{"compound": "NaBi3O4Cl2", "space_group": "Amm2", "method": "r2SCAN", "density of states effective mass for electrons [mₑ]": 1.3, "effective density of states in the conduction band at 300 K [cm⁻³]": 3.9e+19, "E_CB2 − E_CB1 [eV]": 0.87, "effective mass of holes [mₑ]": 2.5, "hole density-of-states effective mass [mₑ]": 4.7, "valence band effective density of states N_v at 300 K [cm⁻³]": 2.6e+20}
{"compound": "Lu2WO6 (lutetium tungsten oxide)", "space_group": "P2/c", "method": "r2SCAN", "ΔE(VB1–VB2) [eV]": 0.00}